r²SCAN run on tetragonal ordered Sr0.25Ca0.75Au (P4/mmm, #123) finished: average Bader charge of Sr = 1.34 e, average Bader charge of Ca = 1.39 e, average Bader charge of Au = -1.38 e
r2SCAN+U+rVV10 run on monoclinic RbTl2MoCl8 (P2/m, #10) finished: Rb 4p orbital occupancy per atom = 6.0, DOS-weighted average of E − E_VBM over occupied Rb 4p states = -9.69 eV, Tl 6s orbital occupancy per atom = 1.6, DOS-weighted average of E − E_VBM over occupied Tl 6s states = -4.23 eV, Tl 6p orbital occupancy per atom = 1.0, Mo 4d orbital occupancy per atom = 4.5
r2SCAN+U run on triclinic Ca2LaMoO6 (P-1, #2) finished: 45 component of the elastic stiffness tensor in Voigt notation = 1.1 GPa, 46 component of the elastic stiffness tensor in Voigt notation = -8.4 GPa, 56 component of the elastic stiffness tensor in Voigt notation = 0.5 GPa
r²SCAN run on tetragonal MgRh4Sn3 (I4/mmm, #139) finished: atomic volume = 16.3 Å³/atom